At the r2SCAN with HSE06 band edges level, interstitial B in CN4Si2 (Aea2) (remark: a lower state may be missing; the host's gap may be too narrow) shows a transition level ε(−2/−1) measured down from the CBM of 1.53 eV.
According to DFT-r2SCAN, an interstitial O2 molecule in amorphous In-Zn oxide (In:Zn = 1:2) (at a site beside a void where it rests at charge 0 as a triplet O2 molecule, with O bonded to Zn at 2.25 Å, Zn at 2.41 Å, and O bonded to no metal) (remark: a learned potential made the glass; not checked against measurements, and a related check on crystals missed; one site in one model; includes a lasting rearrangement of the glass) has a transition level ε(−2/−1) measured down from the CBM of 0.23 eV.
At the DD-PBE0 level, the chlorine-on-oxygen substitutional defect in amorphous indium-gallium-zinc oxide (In:Ga:Zn molar ratio of 2:1:1) (at the position of a host O atom formerly bound to In (2.02 Å), In (2.06 Å) and In (2.12 Å)) (remark: a learned potential made the glass; not checked against measurements; one site in one model; one of its charges may have a lower form; the ion has left its site, so it's more like an interstitial near a neutral vacancy) shows a transition level ε(−1/+1) measured down from the CBM of -0.12 eV.
At the DD-PBE0 level, O interstitial defect in a low-density amorphous InGaZnO4 network (5.53 g cm⁻³) (site whose q = 0 relaxed structure is a peroxide, cation distances 1.96 Å (Zn) and 2.13 Å (In) for one O, 2.18, 2.24 and 2.33 Å (all In) for the other) (remark: a learned potential made the glass; not checked against measurements, and a related check on crystals missed; a single hole may be bound too weakly; one site in one model; includes a lasting rearrangement of the glass) shows a transition level ε(−1/0) measured down from the CBM of 0.92 eV and a transition level ε(−1/0) measured from the VBM of 2.76 eV.
According to HISS, H_i defect in amorphous In-Al-Zn oxide, cation ratio In:Al:Zn = 3:1:2 (mean of the values at the individual sites) (remark: a learned potential made the glass; not checked against measurements) has a charge transition level ε(+1/-1) below the CBM with the -1 state restricted to the hydride of -0.56 eV.
At the dielectric-dependent range-separated hybrid r2SCAN level, Si on B's site beside an adatom of H in free-standing monolayer h-BN (remark: the conduction band edge is a weakly bound state; a charge is only barely stable; such values missed their lab check) shows a transition level ε(0/+1) measured down from the CBM of 7.67 eV.
According to HISS, H_O in a-InAlO (In:Al = 2:1) (mean of the values at the individual sites) (remark: a learned potential made the glass; not checked against measurements; some of its traps are shallow in r2SCAN, and may ionise in a larger cell; at some sites another trap is over 1 eV lower) has a transition level ε(−1/+1) measured down from the CBM of -0.37 eV and an energy separation EC − ET for the +1/-1 transition, each charge state having made any downhill hop of -0.47 eV.
According to HSE06 (relaxed in HSE06), hydrogen interstitial defect in a-Sn-Zn-O, Sn/Zn = 1/1 (S5 (155-atom structural model)) (remark: a learned potential made the glass; not checked against measurements; the RPA puts such levels lower in energy) has a thermodynamic transition level (+1/-1) below EC (most favorable site per charge state, only hydride configurations at q = -1) of -0.91 eV and an E_CBM − ε(+1/-1), each charge state in its own ground-state site of -0.62 eV.
At the DFT-HSE06 level, interstitial Ti in 3R-MoS2 (R3m) (remark: a lower state may be missing; a less sure level; may be too deep; less sure for a partly filled d or f shell; a charge may not be stable; this method missed its lab check) shows a transition level ε(0/+1) measured down from the CBM of 0.13 eV.
According to DFT-HSE06, a Si-for-Ba substitution in tetragonal BaO3Ti (remark: the perfect host is probably unstable at 0 K; the host's gap is unsure) has a transition level ε(+1/+2) measured down from the CBM of 0.30 eV and a transition level ε(0/+1) measured down from the CBM of 0.03 eV.
At the DFT-HSE06 level, oxygen vacancy in amorphous In–W–Zn–O (In:W:Zn = 3:1:2) (averaged over 4 O sites, each coordinated by 2 In) (remark: a learned potential made the glass; not checked against measurements; the RPA puts such levels lower in energy; single trapped electrons weren't searched, and may be lower in hybrids; some of its traps are shallow in r2SCAN, and may ionise in a larger cell; at some sites another trap is over 1 eV lower) shows a transition level ε(0/+2) measured down from the CBM of 0.19 eV and an energy separation EC − ET for the +2/0 transition, each charge state having made any downhill hop of 0.21 eV.
According to DFT-HSE06, amorphous indium gallium oxide (2:1 In:Ga) with one O replaced by F (at an O position whose bonds measured 1.87 and 1.89 Å to Ga and 2.41 and 2.47 Å to In before the defect was created) (remark: a learned potential made the glass; not checked against measurements; one site in one model; one of its charges may have a lower form; includes a lasting rearrangement of the glass) has a transition level ε(−1/+1) measured down from the CBM of -0.55 eV.
At the HISS level, oxygen interstitial defect in a-Ga-Zn-O, Ga/Zn = 1/1 (at a site where it rests at charge 0 as a peroxide ion, with O bonded to Zn at 1.96 Å, Zn at 2.07 Å, and O bonded to Zn at 2.03 Å, Zn at 2.16 Å, Zn at 2.19 Å, Zn at 2.42 Å) (remark: a learned potential made the glass; not checked against measurements, and a related check on crystals missed; one site in one model; may include the glass's own relaxation) shows a transition level ε(−2/0) measured down from the CBM of 1.89 eV and a transition level ε(−2/0) measured from the VBM of 1.79 eV.
According to HISS, hydrogen interstitial in a-SnO2 (S4 (156-atom structural model)) (remark: a learned potential made the glass; not checked against measurements) has a thermodynamic transition level (+1/-1) below EC (most favorable site per charge state, only hydride configurations at q = -1) of -0.79 eV and an E_CBM − ε(+1/-1), each charge state in its own ground-state site of -0.19 eV.
At the DFT-r2SCAN level, H_i defect in amorphous In-Ga-Sn oxide, cation ratio In:Ga:Sn = 4:1:1 (S4 (155-atom structural model)) (remark: a learned potential made the glass; not checked against measurements; the RPA puts such levels lower in energy) shows a thermodynamic transition level (+1/-1) below EC (most favorable site per charge state, only hydride configurations at q = -1) of -1.41 eV and an E_CBM − ε(+1/-1), each charge state in its own ground-state site of -1.26 eV.
According to DFT-HSE06, amorphous gallium zinc oxide (5:1 Ga:Zn) with one O replaced by F (at the position of a host O atom formerly bound to Ga (1.82 Å), Ga (1.84 Å) and Ga (1.95 Å)) (remark: a learned potential made the glass; not checked against measurements; one site in one model; one of its charges may have a lower form; may include the glass's own relaxation; the ion has left its site, so it's more like an interstitial near a neutral vacancy; includes a lasting rearrangement of the glass) has a transition level ε(−1/+1) measured down from the CBM of -0.30 eV.
According to HISS, Cl on O's site in amorphous In-Ga oxide (In:Ga = 3:1) (mean over sites) (remark: a learned potential made the glass; not checked against measurements; some sites trap no further electrons; some of its traps are shallow in r2SCAN, and may ionise in a larger cell) has a transition level ε(−1/+1) measured down from the CBM of -0.63 eV.
At the DFT-r2SCAN level, the fluorine-on-oxygen substitutional defect in amorphous indium-gallium-zinc oxide (In:Ga:Zn molar ratio of 1:3:2) (at the position of a host O atom formerly bound to Ga (1.85 Å), Ga (1.87 Å) and Ga (1.89 Å)) (remark: a learned potential made the glass; not checked against measurements; one site in one model; one of its charges may have a lower form; the ion has left its site, so it's more like an interstitial near a neutral vacancy) shows a transition level ε(−1/+1) measured down from the CBM of -0.38 eV.
At the DD-PBE0 level, oxygen vacancy in amorphous In–Sn–Zn–O (In:Sn:Zn = 3:1:2) (mean of the values at the individual sites) (remark: a learned potential made the glass; not checked against measurements; some of its traps are shallow in r2SCAN, and may ionise in a larger cell; leaves out sites that trap nothing; at some sites another trap is over 1 eV lower) shows a transition level ε(0/+2) measured down from the CBM of -0.20 eV, an energy separation EC − ET for the +2/0 transition, each charge state having made any downhill hop of -0.28 eV and an Ec − Et(+2/0), both charges kept at one site of 0.09 eV.
According to HISS, amorphous gallium zinc oxide (1:2 Ga:Zn) with one O replaced by N (3-fold O site, pre-defect distances 1.86/1.88 Å to Ga and 1.96 Å to Zn) (remark: a learned potential made the glass; not checked against measurements, and a related check on crystals missed; a single hole may be bound too weakly; one site in one model) has a transition level ε(0/+1) measured down from the CBM of 2.18 eV, a transition level ε(−1/0) measured down from the CBM of 1.46 eV, a transition level ε(0/+1) measured from the VBM of 1.48 eV and a transition level ε(−1/0) measured from the VBM of 2.20 eV.
At the DFT-r2SCAN level, hydrogen interstitial defect in a-In-Sn-O, In/Sn = 9/1 (S2 (153-atom structural model)) (remark: a learned potential made the glass; not checked against measurements; the RPA puts such levels lower in energy) shows a thermodynamic transition level (+1/-1) below EC (most favorable site per charge state, only hydride configurations at q = -1) of -1.51 eV.
At the DD-PBE0 level, interstitial O in amorphous In-Ga-Zn oxide (In:Ga:Zn = 1:2:1) (at a site where it rests at charge 0 as a peroxide ion, with O bonded to In at 2.11 Å, In at 2.21 Å, and O bonded to Zn at 2.03 Å, Zn at 2.21 Å, In at 2.25 Å) (remark: a learned potential made the glass; not checked against measurements, and a related check on crystals missed; one site in one model) shows a transition level ε(−2/0) measured down from the CBM of 1.21 eV and a transition level ε(−2/0) measured from the VBM of 2.63 eV.
At the DD-PBE0 level, O_i defect in amorphous In-Ga-Zn oxide, cation ratio In:Ga:Zn = 5:1:3 (where the defect of charge 0 is a peroxide species, first O coordinated to Zn at 1.97 Å and In at 2.35 Å, second to In at 2.11 and 2.16 Å) (remark: a learned potential made the glass; not checked against measurements, and a related check on crystals missed; one site in one model) shows a transition level ε(−2/0) measured down from the CBM of 1.02 eV.
According to HISS, amorphous indium zinc oxide (1:3 In:Zn) with one O replaced by F (on a fourfold-coordinated O site with Zn (1.95, 2.00, 2.03 Å) and In (2.05 Å) neighbors in the pristine host) (remark: a learned potential made the glass; not checked against measurements; one site in one model; one of its charges may have a lower form; includes a lasting rearrangement of the glass) has a transition level ε(−1/+1) measured down from the CBM of -1.30 eV.